| Compound | System | Functional | Remark | Result |
|---|---|---|---|---|
| hydroxylated monoclinic HfO2(-111) surface with 2.3 terminal and 2.3 bridging OH groups per nm² | reaction O-H* + MoO2Cl2 → O-MoO2Cl* + HCl at a full inhibitor layer of (dimethylamino)trimethylsilane (bound by SiMe3(NMe2) + H* → SiC3H9* + C2H7N; 3.1 per nm²), less one molecule per cell,, 1.31 nm² of surface per supercell | r2SCAN+rVV10 | not checked against measurements; a lower path may exist; the reference layer relaxed to a lower form; the top may be a constrained point on the way into the layer | transition-state energy (relative to the separated reactants) -0.20 eV; shift of the transition-state energy by the inhibitor (inhibited less uninhibited surface, each at its best site) 1.80 eV |
| clean W(110) | reaction MoO2Cl2 → MoO2Cl* + Cl* at a full inhibitor layer of butanethiol (bound by BuSH → C4H9S* + ½ H2; 6.1 per nm²), less one molecule per cell,, 1.48 nm² of surface per supercell | rev-vdW-DF2//r2SCAN+rVV10 | not checked against measurements; the inhibitors move aside, over an unknown barrier; the reference layer relaxed to a lower form; the top may be a constrained point on the way into the layer | transition-state energy (relative to the separated reactants) -0.64 eV |
| bare Ru(0001) | reaction Hf(NMe2)4 → Hf(NMe2)3* + NMe2* (Hf(NMe2)4 = tetrakis(dimethylamido)hafnium) at a full inhibitor layer of 1,2-ethanedithiol (bound by ethanedithiol → C2H5S2* + ½ H2; 3.2 per nm²), less one molecule per cell,, 1.57 nm² cell | r2SCAN+rVV10 | not checked against measurements; an unconfirmed saddle; the inhibitors move aside, over an unknown barrier | transition-state energy (relative to the separated reactants) -0.08 eV; activation barrier (from the adsorbed state) 1.05 eV; shift of the transition-state energy by the inhibitor (inhibited less uninhibited surface, each at its best site) 3.11 eV |
| clean Cu(111) | reaction [C2H3O2]* + Ru(EtCp)(dmpd) → dmpd* + [C2H3O2]Ru(EtCp)* (Ru(EtCp)(dmpd) = (2,4-dimethylpentadienyl)(ethylcyclopentadienyl)ruthenium) at a full inhibitor layer of acetic acid (bound by AcOH → C2H3O2* + ½ H2; 6.7 per nm²), 1.48 nm² of surface per supercell | optB88-vdW//r2SCAN+rVV10 | not checked against measurements; a surface atom is drawn up, over an unknown barrier; from a constrained structure, not a true saddle | transition-state energy (relative to the separated reactants) 3.50 eV; activation barrier (from the adsorbed state) 4.08 eV |
| clean TiN(100) surface | reaction Si2Cl6 → SiCl3* + SiCl3* at a full inhibitor layer of butanethiol (bound by BuSH → C4H9S* + ½ H2; 5.6 per nm²), 1.78 nm² of surface per supercell | rev-vdW-DF2//r2SCAN+rVV10 | not checked against measurements; from a constrained structure, not a true saddle; the inhibitors move aside, over an unknown barrier; the reference layer relaxed to a lower form | transition-state energy (relative to the separated reactants) 5.92 eV; activation barrier (from the adsorbed state) 6.26 eV; shift of the transition-state energy by the inhibitor (inhibited less uninhibited surface, each at its best site) 8.21 eV |